{"formula": "tetragonal MoSi2", "sg": "I4/mmm", "case": "Mo-Si divacancy", "xc": "r²SCAN", "remark": "not checked against measurements; a lower path may exist; uses lower magnetic states in which it wasn't relaxed; an unusually large prefactor, for which the harmonic approximation is untested", "ν* (Vineyard), ⊥ c [THz]": 1700}